First-principles data

β-Si3N4(0001) with mixed NH2 (6.0 per nm²) and NH (6.0 per nm²) termination, reaction N-H* + WF6 → N-WF5* + HF (first ligand exchange), in-plane supercell area 1.50 nm² / r2SCAN+rVV10 (remark: other bonds change too) / d_W-N (new bond, final state): 1.79 Å